DFT results

PBEsol ΔSCF on r²SCAN+rVV10 geometries gives a surface Al atom (bonded to 3 O, and to C of the adsorbate; 0.4 Å above the adsorbate-free surface's top heavy atom) beside reacted GaEt3 (split into C4H10Ga (on Al and O) and C2H5 (on Al)) on clean (0001)-oriented α-Al2O3 surface (θ = 0.73 nm⁻²) (remark: its lab check passed, but had no case like this; other products may be lower) a core-level Al 2p3/2 binding-energy shift (relative to the substrate's own line) of 0.01 eV. r²SCAN ΔSCF on r²SCAN+rVV10 geometries predicts that a surface Al atom (bonded to 6 Ru and 4 Al, and to Ru of the adsorbate; level with the adsorbate-free surface's top heavy atom; one of 2 alike) beside reacted RuCp2 (split into C10H9Ru (on Al and Ru) and H (on Ru)) on clean (110) surface of RuAl (θ = 1.00 nm⁻²) (remark: its lab check passed, but had no case like this; other products may be lower) has a core-level Al 2p3/2 binding-energy shift (relative to the substrate's own line) of 0.40 eV, an initial-state part of the Al 2p3/2 shift (relative to the substrate's own line) of 0.48 eV and a final-state (screening) part of the Al 2p3/2 shift (relative to the substrate's own line) of -0.08 eV. PBEsol ΔSCF on r²SCAN+rVV10 geometries predicts that a surface Al atom (bonded to 6 Ni and 4 Al, and to C of the adsorbate; level with the adsorbate-free surface's top heavy atom) beside reacted ZnMe2 (split into CH3Zn (on Al and Ni) and CH3 (on Al and Ni)) on clean (110) surface of NiAl (θ = 1.08 nm⁻²) (remark: its lab check passed, but had no case like this; other products may be lower) has a core-level Al 2p3/2 binding-energy shift (relative to the substrate's own line) of 0.29 eV. r²SCAN ΔSCF on r²SCAN+rVV10 geometries gives a surface Al atom (bonded to 4 N, and to Al of the adsorbate; 1.1 Å below the adsorbate-free surface's top heavy atom) beside intact adsorbed AlCl3 on clean (10-10) surface of AlN (θ = 1.08 nm⁻²) (remark: its lab check passed, but had no case like this; at best metastable, as a reacted form is lower) a core-level Al 2p3/2 binding-energy shift (relative to the substrate's own line) of 0.07 eV, an initial-state part of the Al 2p3/2 shift (relative to the substrate's own line) of 0.04 eV and a final-state (screening) part of the Al 2p3/2 shift (relative to the substrate's own line) of 0.03 eV. r²SCAN ΔSCF on r²SCAN+rVV10 geometries gives an Al atom (bonded to 3 O, and to O of the surface) of intact adsorbed Al(OiPr)3 on hydroxylated α-cristobalite SiO2(101) (single silanols, 4.9 OH/nm²) (θ = 0.61 nm⁻²) (remark: not checked against measurements) a core-level Al 2p3/2 binding-energy shift (relative to Al bonded to 3 O in gaseous Al(OiPr)3) of -0.37 eV, an initial-state part of the Al 2p3/2 shift (relative to Al bonded to 3 O in gaseous Al(OiPr)3) of 0.24 eV and a final-state (screening) part of the Al 2p3/2 shift (relative to Al bonded to 3 O in gaseous Al(OiPr)3) of -0.61 eV.